First-principles data

* TiAlN2 in I41/amd, interstitial O, O takes a site of N and pushes that atom out, under 1 bar each of H2O and H2, if no compound forms: RPBE on rescaled r2SCAN geometries (remark: not checked against measurements) log10 of the oxygen solubility (atoms per host atom) at 100 °C -42.5, log10 of the oxygen solubility (atoms per host atom) at 400 °C -24.5, log10 of the oxygen solubility (atoms per host atom) at 800 °C -16.0
* Ni in Fm3̄m, one oxygen atom captured by a single vacancy, ferromagnetic host with equilibrated vacancies, in 1 bar H₂O + 1 bar H₂, compound phases excluded: RPBE (remark: not checked against measurements) log10 of the oxygen solubility (atoms per host atom) at 100 °C -44.0, log10 of the oxygen solubility (atoms per host atom) at 400 °C -24.8, log10 of the oxygen solubility (atoms per host atom) at 800 °C -15.7
* Pt in Fm3̄m, one oxygen atom captured by a single vacancy, equilibrium vacancies, 1 bar O₂, compound formation excluded: r2SCAN+rVV10 on rescaled r2SCAN geometries (remark: not checked against measurements; run without spin, though r2SCAN would give the crystal moments) log10 of the oxygen solubility (atoms per host atom) at 100 °C -19.1, log10 of the oxygen solubility (atoms per host atom) at 400 °C -12.3, log10 of the oxygen solubility (atoms per host atom) at 800 °C -9.1
* CoAl in Pm3̄m, interstitial O, p(O₂) = 1 bar, compound formation neglected: PBEsol on rescaled r2SCAN geometries (remark: not checked against measurements; run without spin, though r2SCAN would give the crystal moments) log10 of the oxygen solubility (atoms per host atom) at 100 °C -2.9, log10 of the oxygen solubility (atoms per host atom) at 400 °C -3.4, log10 of the oxygen solubility (atoms per host atom) at 800 °C -3.6
* Ta2N in P-31m, interstitial O, under 1 bar of O2, if no compound forms: RPBE on rescaled r2SCAN geometries (remark: not checked against measurements; beyond the dilute limit, so only a formal value) log10 of the oxygen solubility (atoms per host atom) at 100 °C 8.9, log10 of the oxygen solubility (atoms per host atom) at 400 °C 2.7, log10 of the oxygen solubility (atoms per host atom) at 800 °C -0.1
* Ti₂AlC in P6₃/mmc, interstitial O, p(O₂) = 1 bar, compound formation neglected: RPBE on rescaled r2SCAN geometries (remark: not checked against measurements; beyond the dilute limit, so only a formal value) log10 of the oxygen solubility (atoms per host atom) at 100 °C 39.0, log10 of the oxygen solubility (atoms per host atom) at 400 °C 19.3, log10 of the oxygen solubility (atoms per host atom) at 800 °C 10.2
* Co in Fm3̄m, interstitial O, FM, p(H₂O) = p(H₂) = 1 bar, compound formation neglected: r2SCAN on rescaled RPBE geometries (remark: the same calculation in RPBE missed its lab check on heats of solution; this functional tends to overestimate metals' moments) log10 of the oxygen solubility (atoms per host atom) at 100 °C -29.1, log10 of the oxygen solubility (atoms per host atom) at 400 °C -17.0, log10 of the oxygen solubility (atoms per host atom) at 800 °C -11.3
* Ag in Fm3̄m, interstitial O, H₂O and H₂ partial pressures of 1 bar each, compound formation neglected: r2SCAN+rVV10 on rescaled r2SCAN geometries (remark: the same calculation in r2SCAN missed its lab check on heats of solution) log10 of the oxygen solubility (atoms per host atom) at 100 °C -32.8, log10 of the oxygen solubility (atoms per host atom) at 400 °C -19.0, log10 of the oxygen solubility (atoms per host atom) at 800 °C -12.4
* TiSi₂ in Fddd, interstitial O, H₂O and H₂ partial pressures of 1 bar each, compound formation neglected: RPBE on rescaled r2SCAN geometries (remark: not checked against measurements) log10 of the oxygen solubility (atoms per host atom) at 100 °C -24.6, log10 of the oxygen solubility (atoms per host atom) at 400 °C -14.5, log10 of the oxygen solubility (atoms per host atom) at 800 °C -9.7
* Ni₃Si in Pm3̄m, interstitial O, H₂O and H₂ partial pressures of 1 bar each, compound formation neglected: r2SCAN+rVV10 on rescaled r2SCAN geometries (remark: not checked against measurements) log10 of the oxygen solubility (atoms per host atom) at 100 °C -46.2, log10 of the oxygen solubility (atoms per host atom) at 400 °C -26.6, log10 of the oxygen solubility (atoms per host atom) at 800 °C -17.3
* ScAl in Pm-3m, interstitial O, under 1 bar of O2, if no compound forms: r2SCAN+rVV10 on rescaled r2SCAN geometries (remark: not checked against measurements; beyond the dilute limit, so only a formal value) log10 of the oxygen solubility (atoms per host atom) at 100 °C 63.6, log10 of the oxygen solubility (atoms per host atom) at 400 °C 33.3, log10 of the oxygen solubility (atoms per host atom) at 800 °C 19.3
* TiAl in P4/mmm, interstitial O, p(O₂) = 1 bar, compound formation neglected: RPBE on rescaled r2SCAN geometries (remark: not checked against measurements; run without spin, though r2SCAN would give the crystal moments; beyond the dilute limit, so only a formal value) log10 of the oxygen solubility (atoms per host atom) at 100 °C 35.9, log10 of the oxygen solubility (atoms per host atom) at 400 °C 17.8, log10 of the oxygen solubility (atoms per host atom) at 800 °C 9.5
* TaN in P6̄m2, interstitial O, H₂O and H₂ partial pressures of 1 bar each, compound formation neglected: r²SCAN (remark: not checked against measurements) log10 of the oxygen solubility (atoms per host atom) at 100 °C -35.9, log10 of the oxygen solubility (atoms per host atom) at 400 °C -21.1, log10 of the oxygen solubility (atoms per host atom) at 800 °C -14.2
* Pd in Fm3̄m, interstitial O, H₂O and H₂ partial pressures of 1 bar each, compound formation neglected: RPBE on rescaled r2SCAN geometries (remark: the same calculation in r2SCAN missed its lab check on heats of solution; run without spin, though r2SCAN would give the crystal moments) log10 of the oxygen solubility (atoms per host atom) at 100 °C -44.4, log10 of the oxygen solubility (atoms per host atom) at 400 °C -25.5, log10 of the oxygen solubility (atoms per host atom) at 800 °C -16.6
* Ti₂N in P4₂/mnm, interstitial O, p(O₂) = 1 bar, compound formation neglected: PBEsol on rescaled r2SCAN geometries (remark: not checked against measurements; beyond the dilute limit, so only a formal value) log10 of the oxygen solubility (atoms per host atom) at 100 °C 52.2, log10 of the oxygen solubility (atoms per host atom) at 400 °C 26.8, log10 of the oxygen solubility (atoms per host atom) at 800 °C 15.1
* RuSi in Pm-3m, interstitial O, under 1 bar of O2, if no compound forms: PBEsol on rescaled r2SCAN geometries (remark: not checked against measurements) log10 of the oxygen solubility (atoms per host atom) at 100 °C -26.3, log10 of the oxygen solubility (atoms per host atom) at 400 °C -16.3, log10 of the oxygen solubility (atoms per host atom) at 800 °C -11.7
* RuAl in Pm3̄m, interstitial O, p(O₂) = 1 bar, compound formation neglected: r²SCAN (remark: not checked against measurements; beyond the dilute limit, so only a formal value) log10 of the oxygen solubility (atoms per host atom) at 100 °C 8.5, log10 of the oxygen solubility (atoms per host atom) at 400 °C 2.7, log10 of the oxygen solubility (atoms per host atom) at 800 °C 0.0
* Ni₃Al in Pm3̄m, interstitial O, H₂O and H₂ partial pressures of 1 bar each, compound formation neglected: r²SCAN (remark: not checked against measurements; run without spin, though r2SCAN would give the crystal moments) log10 of the oxygen solubility (atoms per host atom) at 100 °C -27.8, log10 of the oxygen solubility (atoms per host atom) at 400 °C -16.4, log10 of the oxygen solubility (atoms per host atom) at 800 °C -10.9
* V in Im3̄m, interstitial O, H₂O and H₂ partial pressures of 1 bar each, compound formation neglected: r2SCAN+rVV10 on rescaled r2SCAN geometries (remark: the same calculation in r2SCAN missed its lab check on heats of solution; run without spin, though r2SCAN would give the crystal moments; beyond the dilute limit, so only a formal value) log10 of the oxygen solubility (atoms per host atom) at 100 °C 33.5, log10 of the oxygen solubility (atoms per host atom) at 400 °C 17.8, log10 of the oxygen solubility (atoms per host atom) at 800 °C 10.7
* Mo₃Al in Pm3̄n, interstitial O, p(O₂) = 1 bar, compound formation neglected: r2SCAN+rVV10 on rescaled r2SCAN geometries (remark: not checked against measurements) log10 of the oxygen solubility (atoms per host atom) at 100 °C -3.1, log10 of the oxygen solubility (atoms per host atom) at 400 °C -3.5, log10 of the oxygen solubility (atoms per host atom) at 800 °C -3.6
* Al in Fm3̄m, interstitial O, p(O₂) = 1 bar, compound formation neglected: r2SCAN+rVV10 on rescaled r2SCAN geometries (remark: the same calculation in r2SCAN missed its lab check on heats of solution; beyond the dilute limit, so only a formal value) log10 of the oxygen solubility (atoms per host atom) at 100 °C 44.5, log10 of the oxygen solubility (atoms per host atom) at 400 °C 22.7, log10 of the oxygen solubility (atoms per host atom) at 800 °C 12.6
* Nb in Im3̄m, one oxygen atom captured by a single vacancy, equilibrium vacancies, 1 bar H₂O + 1 bar H₂, compound formation excluded: r²SCAN (remark: not checked against measurements) log10 of the oxygen solubility (atoms per host atom) at 100 °C -2.1
* W in Pm-3n, O trapped at a vacancy, the lowest of the inequivalent W sites, vacancies in equilibrium, under 1 bar of O2, if no compound forms: PBEsol on rescaled r2SCAN geometries (remark: not checked against measurements) log10 of the oxygen solubility (atoms per host atom) at 100 °C -25.6, log10 of the oxygen solubility (atoms per host atom) at 400 °C -16.0, log10 of the oxygen solubility (atoms per host atom) at 800 °C -11.5
* RhAl in Pm3̄m, interstitial O, p(O₂) = 1 bar, compound formation neglected: r²SCAN (remark: not checked against measurements) log10 of the oxygen solubility (atoms per host atom) at 100 °C -8.7, log10 of the oxygen solubility (atoms per host atom) at 400 °C -6.7, log10 of the oxygen solubility (atoms per host atom) at 800 °C -5.7